* the Al vacancy on Al/Zr-terminated L12 Al3Zr(100), ideal cut, lowest-energy termination: PBEsol + transition-state theory with r2SCAN vibrations (remark: the same calculation in r2SCAN missed its lab check on pure metals' adatoms) log10 of the defect's own diffusion coefficient in cm²/s at 300 °C -24.2, log10 of the surface mass-transport diffusivity δD in cm³/s at 100 °C (stoichiometric crystal) -67.1, log10 of the surface mass-transport diffusivity δD in cm³/s at 300 °C (stoichiometric crystal) -46.8, log10 of the surface mass-transport diffusivity δD in cm³/s at 400 °C (stoichiometric crystal) -41.2